Computed values

a single W adatom on one layer of pseudomorphic Rh on Ru(0001) by r2SCAN+rVV10 (remark: this method missed its lab check on metal adatoms; the added element's arrangement is assumed) -> adatom adsorption energy, E_ads = E(slab+atom) − E(slab) − E(atom) -6.156 eV
single Ru adatom on W(110) with Ge in a quarter of its top layer by DFT-PBEsol (remark: the same calculation in r2SCAN+rVV10 missed its lab check on metal adatoms; the added element's arrangement is assumed) -> adatom adsorption energy, E_ads = E(slab+atom) − E(slab) − E(atom) -6.814 eV
a single N adatom on Cu(100) by RPBE (remark: not checked against measurements) -> adatom adsorption energy, E_ads = E(slab+atom) − E(slab) − E(atom) -4.186 eV
isolated Cu adatom on Mo(110) under 3% biaxial compressive strain by r2SCAN+rVV10 (remark: this method missed its lab check on metal adatoms) -> adatom adsorption energy, E_ads = E(slab+atom) − E(slab) − E(atom) -3.738 eV